r2SCAN run on AcMgHgH (P4/nmm) finished: Ac 6d PDOS at EF (states/eV/Ac atom) = 0.92, Ac 5f PDOS at EF (states/eV/Ac atom) = 0.18, Hg 5d PDOS at EF (states/eV/Hg atom) = 0.015, H 1s PDOS at EF (states/eV/H atom) = 0.036
r2SCAN run on YAg8 (I4/mmm) finished: Y 4d PDOS at EF (states/eV/Y atom) = 0.85, Ag 4d PDOS at EF (states/eV/Ag atom) = 0.040
r2SCAN run on MnFe6Al3 (P21/m) finished: Mn 3d PDOS at EF (states/eV/Mn atom) = 0.57, Fe 3d PDOS at EF (states/eV/Fe atom) = 0.51, Al 3p PDOS at EF (states/eV/Al atom) = 0.23
r2SCAN run on TiTaPdAu (P4mm) finished: Ti 3d PDOS at EF (states/eV/Ti atom) = 0.56, Ta 5d PDOS at EF (states/eV/Ta atom) = 0.45, Pd 4d PDOS at EF (states/eV/Pd atom) = 0.12, Au 5d PDOS at EF (states/eV/Au atom) = 0.048
r2SCAN run on Ag5SnSe5 (C2/m) finished: Ag 4d PDOS at EF (states/eV/Ag atom) = 0.17, Sn 5s PDOS at EF (states/eV/Sn atom) = 0.21, Sn 5p PDOS at EF (states/eV/Sn atom) = 0.092, Se 4p PDOS at EF (states/eV/Se atom) = 0.58
r2SCAN run on La3Ir2Ga3 (C2/m) finished: La 5d PDOS at EF (states/eV/La atom) = 0.38, La 4f PDOS at EF (states/eV/La atom) = 0.070, Ir 5d PDOS at EF (states/eV/Ir atom) = 0.22, Ga 4s PDOS at EF (states/eV/Ga atom) = 0.027, Ga 4p PDOS at EF (states/eV/Ga atom) = 0.39
r2SCAN run on TiPt12Sn3 (P4/mmm) finished: Ti 3d PDOS at EF (states/eV/Ti atom) = 0.074, Pt 5d PDOS at EF (states/eV/Pt atom) = 0.36, Sn 5s PDOS at EF (states/eV/Sn atom) = 0.001, Sn 5p PDOS at EF (states/eV/Sn atom) = 0.086
r2SCAN run on Ni2Pt6Zn (P42/mnm) finished: Ni 3d PDOS at EF (states/eV/Ni atom) = 1.10, Pt 5d PDOS at EF (states/eV/Pt atom) = 0.58, Zn 3d PDOS at EF (states/eV/Zn atom) = 0.014
r2SCAN run on Zr4Al3C6 (P63/mmc) finished: Zr 4d PDOS at EF (states/eV/Zr atom) = 0.15, Al 3p PDOS at EF (states/eV/Al atom) = 0.005, C 2p PDOS at EF (states/eV/C atom) = 0.044
r2SCAN run on Sc2MnFe5B2 (P4/mbm) finished: Sc 3d PDOS at EF (states/eV/Sc atom) = 0.22, Mn 3d PDOS at EF (states/eV/Mn atom) = 0.32, Fe 3d PDOS at EF (states/eV/Fe atom) = 0.56, B 2p PDOS at EF (states/eV/B atom) = 0.12
r²SCAN+rVV10 run on TlCuZrTe2S (Cmcm) finished: Tl 6s PDOS at EF (states/eV/Tl atom) = 0.00, Tl 6p PDOS at EF (states/eV/Tl atom) = 0.002, Cu 3d PDOS at EF (states/eV/Cu atom) = 0.009, Zr 4d PDOS at EF (states/eV/Zr atom) = 0.039, Te 5s PDOS at EF (states/eV/Te atom) = 0.00, Te 5p PDOS at EF (states/eV/Te atom) = 0.016
r2SCAN run on MgHf2In5 (Pbam) finished: Hf 5d PDOS at EF (states/eV/Hf atom) = 0.62, In 5s PDOS at EF (states/eV/In atom) = 0.088, In 5p PDOS at EF (states/eV/In atom) = 0.18
r2SCAN run on Ni9In2Sb (P4/mmm) finished: Ni 3d PDOS at EF (states/eV/Ni atom) = 0.67, In 5s PDOS at EF (states/eV/In atom) = 0.069, In 5p PDOS at EF (states/eV/In atom) = 0.099, Sb 5s PDOS at EF (states/eV/Sb atom) = 0.010, Sb 5p PDOS at EF (states/eV/Sb atom) = 0.12
r2SCAN run on TaNb6Pt (Amm2) finished: Ta 5d PDOS at EF (states/eV/Ta atom) = 0.45, Nb 4d PDOS at EF (states/eV/Nb atom) = 0.54, Pt 5d PDOS at EF (states/eV/Pt atom) = 0.20
r2SCAN run on Sr2CaSi2 (Immm) finished: Sr 4d PDOS at EF (states/eV/Sr atom) = 0.088, Ca 3d PDOS at EF (states/eV/Ca atom) = 0.093, Si 3p PDOS at EF (states/eV/Si atom) = 0.14
r2SCAN run on La2Ni3AlGe4 (P-4m2) finished: La 5d PDOS at EF (states/eV/La atom) = 0.44, La 4f PDOS at EF (states/eV/La atom) = 0.091, Ni 3d PDOS at EF (states/eV/Ni atom) = 0.50, Al 3p PDOS at EF (states/eV/Al atom) = 0.10, Ge 4s PDOS at EF (states/eV/Ge atom) = 0.046, Ge 4p PDOS at EF (states/eV/Ge atom) = 0.27
r2SCAN run on Mg3Cu4P4 (Immm) finished: Cu 3d PDOS at EF (states/eV/Cu atom) = 0.11, P 3p PDOS at EF (states/eV/P atom) = 0.36
r2SCAN run on Mn3RuRh12 (P4/mmm) finished: Mn 3d PDOS at EF (states/eV/Mn atom) = 0.50, Ru 4d PDOS at EF (states/eV/Ru atom) = 1.27, Rh 4d PDOS at EF (states/eV/Rh atom) = 0.99
r2SCAN run on PdGa5 (P21/m) finished: Pd 4d PDOS at EF (states/eV/Pd atom) = 0.12, Ga 4s PDOS at EF (states/eV/Ga atom) = 0.053, Ga 4p PDOS at EF (states/eV/Ga atom) = 0.17
r2SCAN run on Ti2Pd3Au3 (R32) finished: Ti 3d PDOS at EF (states/eV/Ti atom) = 0.90, Pd 4d PDOS at EF (states/eV/Pd atom) = 0.16, Au 5d PDOS at EF (states/eV/Au atom) = 0.070
r²SCAN+rVV10 run on LaYAg2Sb4 (P4mm) finished: La 5d PDOS at EF (states/eV/La atom) = 0.16, La 4f PDOS at EF (states/eV/La atom) = 0.062, Y 4d PDOS at EF (states/eV/Y atom) = 0.15, Ag 4d PDOS at EF (states/eV/Ag atom) = 0.043, Sb 5s PDOS at EF (states/eV/Sb atom) = 0.021, Sb 5p PDOS at EF (states/eV/Sb atom) = 0.26
r2SCAN run on Bi3TcO7 (P21) finished: Bi 6s PDOS at EF (states/eV/Bi atom) = 0.032, Bi 6p PDOS at EF (states/eV/Bi atom) = 0.025, Tc 4d PDOS at EF (states/eV/Tc atom) = 1.06, O 2p PDOS at EF (states/eV/O atom) = 0.15
r²SCAN+rVV10 run on HgCdSe2 (R3m) finished: Hg 5d PDOS at EF (states/eV/Hg atom) = 0.001, Cd 4d PDOS at EF (states/eV/Cd atom) = 0.00, Se 4p PDOS at EF (states/eV/Se atom) = 0.003
r2SCAN run on CaNi2As2 (P-3m1) finished: Ca 3d PDOS at EF (states/eV/Ca atom) = 0.29, Ni 3d PDOS at EF (states/eV/Ni atom) = 0.71, As 4s PDOS at EF (states/eV/As atom) = 0.026, As 4p PDOS at EF (states/eV/As atom) = 0.49